Calculations on vacancy-mediated manganese diffusion in ZrSi$_2$ (zirconium disilicide) [Cmcm, No. 63] (Zr-site substitution with a V_Zr partner, c < a < b setting) with DFT (r2SCAN) yield a Q$_B$(Mn, TS) from Bader charge analysis of 0.37 e, a Mn magnetic moment at the saddle point of 2.95 μ_B, a relaxation volume at the saddle point of 0.0 Å³ and a minimum Mn-Si distance at the transition state of 2.29 angstrom.

Calculations on Mn on Ni's site in NiSi2 [Fm-3m] with DFT (r2SCAN) yield a Mn Bader charge of -0.43 e, a Mn site moment, m(Mn) of 0 μ_B and a minimum Mn-Si distance of 2.30 angstrom.

With DFT (r2SCAN), we obtain for manganese interstitial migration in W (tungsten) [Pm$\bar{3}$n, No. 223] a Bader charge on Mn in the most stable configuration of -0.49 e, a local magnetic moment on Mn in the most stable configuration of 0 μ_B, a relaxation volume Ω$_{rel}$ of the lowest-energy state of 15.5 Å³ and a shortest Mn-W distance in the lowest-energy state of 2.22 angstrom.

With DFT (r2SCAN), we obtain for an additional manganese atom in the amorphous HfSiO$_4$ matrix (defect charge 0, ensemble average over cells) (remark: a learned potential made the glass) a q$_{Bader}$(Mn) at the migration saddle of 1.37 e, a M$_{tot}$ (migration transition state) of 5 μ_B, a Mn nearest-neighbor distance at the top of the migration barrier of 1.95 angstrom and a saddle-point strain energy of the amorphous network during migration of 6.89 eV.